ordered MgSi0.5Ge0.5O3 (space group Cm) was studied in PBEsol (remark: doubtful: the cell and its end members may not have kept one structure), where its energy of mixing from MgSiO3 and MgGeO3 in the Cm structure equals -23.75 meV/atom.